DFT results

Compound	System	Functional	Shortest C-Ru distance [Å]	Bader charge of the C solute [e]	Voronoi volume of the C solute [Å³]
interstitial C at the asymmetric 53-degree grain boundary (12 -10 -2 3)/(-4 -6 10 13) in hcp Ru	site ranked 3 of 123 from the most stable by a learned potential, 0.77 solute atoms per nm²	r2SCAN meta-GGA	2.06	-0.83	10.4